First-principles data

Crystal  Symmetry  Case  Functional  Remark  Result
AlGeTe3  P-31m, no. 162  carriers: electrons  HSE06  -  smallest principal electron effective mass (HSE06) 0.33 m_e; largest principal electron effective mass (HSE06) 1.75 m_e; assured electron DOS mass m_de calculated with the HSE06 hybrid functional 0.21 m_e; N_v*K* (electrons, HSE06) 1.8; assured N_v*K* for electrons (HSE06) 1.2; min[E_CB2(k) − E_CB1(k)] for k near the CBM (HSE06) 0.03 eV
Fe6ZnHgCa8Si16O48  C2, no. 5  carriers: electrons  HSE06  without spin-orbit coupling  smallest principal electron effective mass (HSE06) 0.80 m_e; largest principal electron effective mass (HSE06) 0.85 m_e; assured electron DOS mass m_de calculated with the HSE06 hybrid functional 0.74 m_e; N_v*K* (electrons, HSE06) 0.8; assured N_v*K* for electrons (HSE06) 0.8; min[E_CB2(k) − E_CB1(k)] for k near the CBM (HSE06) 0.89 eV
double perovskite UMgBa2O6  -  -  HSE06  or more  smallest principal electron effective mass (HSE06) 50 m_e; largest principal electron effective mass (HSE06) 50 m_e
Mg3BaGeN4  P-1, no. 2  carriers: electrons  HSE06  -  smallest principal electron effective mass (HSE06) 0.32 m_e; largest principal electron effective mass (HSE06) 2.29 m_e; assured electron DOS mass m_de calculated with the HSE06 hybrid functional 0.37 m_e; N_v*K* (electrons, HSE06) 3.6; assured N_v*K* for electrons (HSE06) 1; min[E_CB2(k) − E_CB1(k)] for k near the CBM (HSE06) 0.16 eV
AlZnAsSe  R3m, no. 160  carriers: electrons  HSE06  -  smallest principal electron effective mass (HSE06) 0.14 m_e; largest principal electron effective mass (HSE06) 0.16 m_e; assured electron DOS mass m_de calculated with the HSE06 hybrid functional 0.14 m_e; N_v*K* (electrons, HSE06) 0.9; assured N_v*K* for electrons (HSE06) 0.9; min[E_CB2(k) − E_CB1(k)] for k near the CBM (HSE06) 0.83 eV
HgBe7Si8As4P12  P1, no. 1  carriers: electrons  HSE06  -  smallest principal electron effective mass (HSE06) 0.33 m_e; largest principal electron effective mass (HSE06) 0.77 m_e; assured electron DOS mass m_de calculated with the HSE06 hybrid functional 0.55 m_e; N_v*K* (electrons, HSE06) 1.4; assured N_v*K* for electrons (HSE06) 1.4; min[E_CB2(k) − E_CB1(k)] for k near the CBM (HSE06) 0.02 eV
ZnCdHg2S4  I-4, no. 82  carriers: both  HSE06  -  smallest principal electron effective mass (HSE06) 0.14 m_e; largest principal electron effective mass (HSE06) 0.14 m_e; assured electron DOS mass m_de calculated with the HSE06 hybrid functional 0.13 m_e; N_v*K* (electrons, HSE06) 0.9; assured N_v*K* for electrons (HSE06) 0.9; min[E_CB2(k) − E_CB1(k)] for k near the CBM (HSE06) 2.71 eV
Nb3LaO9  C2/m, no. 12  carriers: electrons  HSE06  -  smallest principal electron effective mass (HSE06) 0.38 m_e; largest principal electron effective mass (HSE06) 3.62 m_e; assured electron DOS mass m_de calculated with the HSE06 hybrid functional 0.76 m_e; N_v*K* (electrons, HSE06) 1.6; assured N_v*K* for electrons (HSE06) 1.6; min[E_CB2(k) − E_CB1(k)] for k near the CBM (HSE06) 0.04 eV